Al(N(CH3)2)3 adsorbed on Al/Ni-terminated NiAl(110) precovered with 3.0 (Cp) per nm², 1.64 nm² surface supercell by rev-vdW-DF2 -> q_Bader(ads) 0.03 e, work-function difference between the surface with and without the adsorbate 0.17 eV, harmonic ν_max of the adsorbate 3011 cm^-1
Si2Cl6 adsorption complex on clean Pd(111), molecular adsorption, coverage 0.95 nm⁻² by r2SCAN+rVV10 (remark: at best metastable, as a reacted form is lower in r2SCAN+rVV10) -> total Bader charge summed over the adsorbate atoms, net of nuclear charge -0.02 e, ΔΦ_ads -0.70 eV
CH3CHCH2(ads) on CO-precovered Ir(211) with a CO areal density of 7.3 × 10^14 cm⁻², 1.09 nm² surface supercell by rev-vdW-DF2 (remark: the layer rearranges into a higher form than its reference, and a lower one may exist; the layer has a lower arrangement that the search missed) -> q_Bader(ads) 0.00 e, work-function difference between the surface with and without the adsorbate -0.42 eV, harmonic ν_max of the adsorbate 3062 cm^-1
SiClI on Co/Si-terminated CoSi2(110) by rev-vdW-DF2 -> q_Bader(ads) 0.05 e, work function change upon adsorption at one adsorbate per 1.21 nm² -0.10 eV, harmonic ν_max of the adsorbate 539 cm^-1
SiH2(NHtBu)2 adsorbed on bare TiN(111), ending in Ti, molecular adsorption, coverage 0.68 nm⁻² by r2SCAN+rVV10 (remark: the slab's magnetism is unchecked; the slab's magnetism is probably much exaggerated; at best metastable, as a reacted form is lower in r2SCAN+rVV10) -> total Bader charge summed over the adsorbate atoms, net of nuclear charge -1.28 e, ΔΦ_ads -0.92 eV, absolute net spin population of the adsorbate from Hirshfeld analysis 0.38 μ_B
Ti(N(CH3)2)3Cp adsorbed on Si-terminated C54-TiSi2(111) precovered with 8.8 Si per nm², 1.82 nm² surface supercell by rev-vdW-DF2 (remark: the search may have missed a lower arrangement of the layer) -> q_Bader(ads) -0.04 e, work-function difference between the surface with and without the adsorbate -1.38 eV, harmonic ν_max of the adsorbate 3151 cm^-1
Al(CH3)3 on the hfac-covered Ru(0001) surface (1.3 hfac nm⁻²), 1.59 nm² cell, hfac: hexafluoroacetylacetonate by rev-vdW-DF2 (remark: an adsorbed state may be short-lived) -> q_Bader(ads) 0.54 e, work-function difference between the surface with and without the adsorbate -0.54 eV, harmonic ν_max of the adsorbate 3058 cm^-1
CH2OH on the hfac-covered Rh(111) surface (1.3 hfac nm⁻²), 1.57 nm² cell, hfac: hexafluoroacetylacetonate by rev-vdW-DF2 -> q_Bader(ads) 0.02 e, work-function difference between the surface with and without the adsorbate -0.20 eV, harmonic ν_max of the adsorbate 3234 cm^-1
NF3 on the unpassivated (10-10) face of wurtzite ZnO, molecular adsorption, coverage 0.75 nm⁻² by r2SCAN+rVV10 (remark: at best metastable, as a reacted form is lower in r2SCAN+rVV10) -> total Bader charge summed over the adsorbate atoms, net of nuclear charge 0.01 e, shift in the local vacuum level above the surface upon adsorption -0.20 eV
CH3CHOH(ads) on CH2CHCH2-precovered Mo(110) with a CH2CHCH2 areal density of 2.7 × 10^14 cm⁻², 1.12 nm² surface supercell by rev-vdW-DF2 -> q_Bader(ads) -0.56 e, work-function difference between the surface with and without the adsorbate -0.30 eV, harmonic ν_max of the adsorbate 3492 cm^-1
CH4 on Al3Ta(110) with Al termination and an Ta precoverage of 17.9 per nm², 1.4 nm² surface supercell by rev-vdW-DF2 -> q_Bader(ads) -0.05 e, work-function difference between the surface with and without the adsorbate -0.27 eV, harmonic ν_max of the adsorbate 3078 cm^-1
SiF4 precursor or reactant on an unpassivated β-Ga2O3(010) surface, molecular adsorption, coverage 0.73 nm⁻² by r2SCAN+rVV10 (remark: the surface is metastable, as it has a lower form; at best metastable, as a reacted form is lower in r2SCAN+rVV10) -> total Bader charge summed over the adsorbate atoms, net of nuclear charge 0.01 e, shift in the local vacuum level above the surface upon adsorption 0.84 eV
WCl5 adsorbed on Si-terminated tetragonal WSi2(112) precovered with 5.6 I per nm², 1.24 nm² cell by rev-vdW-DF2 (remark: the surface itself rearranges; the layer rearranges into a higher form than its reference, and a lower one may exist; the layer has a lower arrangement that the search missed; may include a further rebuilding of the surface) -> q_Bader(ads) -0.57 e, work-function difference between the surface with and without the adsorbate 0.29 eV, harmonic ν_max of the adsorbate 371 cm^-1
atomic F adsorbed on Al/Rh-terminated RhAl(110) precovered with 5.9 Al(CH3) per nm², 1.01 nm² cell by rev-vdW-DF2 (remark: the surface itself rearranges) -> q_Bader(ads) -0.92 e, work-function difference between the surface with and without the adsorbate 0.28 eV, harmonic ν_max of the adsorbate 508 cm^-1
aniline adsorbed on hydroxylated tetragonal SrTiO3(001), SrO-ended, with 3.3 OH that bridge two Sr and 3.3 lattice OH per nm², molecular adsorption, coverage 0.83 nm⁻² by r2SCAN+rVV10 (remark: the real surface's reconstruction is left out; the surface is metastable, as it has a lower form; a bond of the surface opens) -> total Bader charge summed over the adsorbate atoms, net of nuclear charge -0.02 e, shift in the local vacuum level above the surface upon adsorption 0.06 eV
Zr(NEtMe)4 adsorbed on Si(111), with one Cl on each top Si atom, coverage 0.65 per nm², intact by r2SCAN+rVV10 (remark: the gap nearly closes, so it's sensitive to the cell and method) -> total Bader charge summed over the adsorbate atoms, net of nuclear charge 0.06 e, shift in the local vacuum level above the surface upon adsorption -0.17 eV
HCOOH adsorbed on GaN(0001), with OH on three in four of the top Ga atoms and H2O on the rest, coverage 0.95 per nm², intact by r2SCAN+rVV10 (remark: the slab has an unscreened polarization field; the surface is metastable, as it has a lower form) -> total Bader charge summed over the adsorbate atoms, net of nuclear charge -0.03 e, shift in the local vacuum level above the surface upon adsorption -0.05 eV
acetic acid adsorbed on bare β-Si3N4(10-10), molecular adsorption, coverage 0.76 nm⁻² by r2SCAN+rVV10 (remark: at best metastable, as a reacted form is lower in r2SCAN+rVV10; a bond of the surface opens) -> total Bader charge summed over the adsorbate atoms, net of nuclear charge -1.50 e, shift in the local vacuum level above the surface upon adsorption -0.15 eV
Co(CO)3(NO) adsorbed on Co/Si-terminated CoSi(100) precovered with 13.7 Si per nm², 1.17 nm² cell by rev-vdW-DF2 (remark: an adsorbed state may be short-lived) -> q_Bader(ads) -1.79 e, work-function difference between the surface with and without the adsorbate 0.12 eV, harmonic ν_max of the adsorbate 2050 cm^-1
SiH2Cl2/InP(100)-(2×2), P dimers with one H apiece, molecular adsorption, coverage 0.72 nm⁻² by r2SCAN+rVV10 (remark: at best metastable, as a reacted form is lower in r2SCAN+rVV10) -> total Bader charge summed over the adsorbate atoms, net of nuclear charge -0.03 e, shift in the local vacuum level above the surface upon adsorption -0.37 eV
Al(N(CH3)2)3 adsorbed on Al/Sc-terminated Al3Sc(111) precovered with 7.9 Br per nm², 2.03 nm² surface supercell by rev-vdW-DF2 -> q_Bader(ads) 0.10 e, work-function difference between the surface with and without the adsorbate -0.25 eV, harmonic ν_max of the adsorbate 3008 cm^-1
MeOH adsorbed on AlN(10-10), with one OH on each top Al and one H on each top N, molecular adsorption, coverage 1.08 nm⁻² by r2SCAN+rVV10 (remark: the surface is metastable, as it has a lower form) -> total Bader charge summed over the adsorbate atoms, net of nuclear charge -0.01 e, shift in the local vacuum level above the surface upon adsorption -0.19 eV
CH2NCH on the (111) surface of platinum by rev-vdW-DF2 -> q_Bader(ads) -0.02 e, work function change upon adsorption at one adsorbate per 1.29 nm² -0.93 eV, harmonic ν_max of the adsorbate 3144 cm^-1
Ru(tmm)(CO)3 adsorbed on Al-terminated RuAl(100) precovered with 5.0 C2H5 per nm², 1.61 nm² cell, tmm: trimethylenemethane by rev-vdW-DF2 -> q_Bader(ads) -0.02 e, work-function difference between the surface with and without the adsorbate -0.39 eV, harmonic ν_max of the adsorbate 3139 cm^-1
EtSH adsorbed on α-cristobalite SiO2(101) with 4.9 NH2 per nm², coverage 0.61 per nm², intact by r2SCAN+rVV10 (remark: the surface is metastable, as it has a lower form) -> total Bader charge summed over the adsorbate atoms, net of nuclear charge 0.01 e, shift in the local vacuum level above the surface upon adsorption 0.18 eV
SiH2Cl on Si-terminated Mo3Si(110) with 8.9 preadsorbed Si atoms per nm², 1.35 nm² surface supercell by rev-vdW-DF2 -> q_Bader(ads) -0.33 e, work-function difference between the surface with and without the adsorbate 0.14 eV, harmonic ν_max of the adsorbate 2075 cm^-1